Task: estimate the DFT-LDA result for the (100) face of La₂Ni₂Ga (P4/mbm, No. 127) (7.2 Å slab).
Answer: mean density of states in a window of roughly ±0.2 eV centred on EF 0.694 states/eV per atom

Task: estimate the GGA-PBEsol result for the (100) face of KLaNb₂O₆ (I4̄2m, No. 121) (5.6 Å slab).
Answer: mean density of states in a window of roughly ±0.2 eV centred on EF 0.472 states/eV per atom

Task: estimate the r2SCAN+rVV10 result for the (101) surface of Zr5AlPb2 (I4/mcm) (12.3 Å film).
Answer: mean density of states in a window of roughly ±0.2 eV centred on EF 0.955 states/eV per atom

Q: What does BEEF-vdW give for a (010)-oriented slab of MnIr₅ (roughly 11 Å in thickness, outermost Ir sites occupied by Pt)?
A: The mean density of states in a window of roughly ±0.2 eV centred on EF is 0.923 states/eV per atom, the electron spin polarization in an energy window around EF is 30.26 % and the maximum local spin moment is 3.093 μ_B.

Task: estimate the BLYP result for the (112̄0) face of Nb₂AuC (R3m, No. 160) (6.2 Å slab).
Answer: mean density of states in a window of roughly ±0.2 eV centred on EF 0.511 states/eV per atom

Q: What does vdW-DF-cx give for the (010) face of Ti₂Ru (Cmcm, No. 63) (13.2 Å slab)?
A: The mean density of states in a window of roughly ±0.2 eV centred on EF is 1.129 states/eV per atom.

Task: estimate the HSE result for a (110) film of LaO (about 10 Å thick).
Answer: mean density of states in a window of roughly ±0.2 eV centred on EF 0.501 states/eV per atom

Q: What does HSE give for the (001) face of Pd₂NiTe₄ (C2/m, No. 12) (11.6 Å slab)?
A: The mean density of states in a window of roughly ±0.2 eV centred on EF is 0.482 states/eV per atom.

Task: estimate the MS-PBEl result for the (001) face of TaNb₂ (I4/mmm, No. 139) (4.9 Å slab).
Answer: mean density of states in a window of roughly ±0.2 eV centred on EF 0.926 states/eV per atom

Q: What does GGA-PBEsol give for the (100) face of RhPd₄Ni₄ (I4/mmm, No. 139) (7.9 Å slab)?
A: The mean density of states in a window of roughly ±0.2 eV centred on EF is 1.419 states/eV per atom, the electron spin polarization in an energy window around EF is -54.40 % and the maximum local spin moment is 0.951 μ_B.

Task: estimate the HSE result for the (100) face of NbSn₂ (I4/mmm, No. 139) (5.4 Å slab).
Answer: mean density of states in a window of roughly ±0.2 eV centred on EF 0.481 states/eV per atom

Task: estimate the DFT-LDA result for a (101)-oriented slab of Ti₂WSi₂ (about 11 Å thick, orientation given in the ordered crystal's axes, with hafnium in place of the outermost titanium).
Answer: mean density of states in a window of roughly ±0.2 eV centred on EF 0.526 states/eV per atom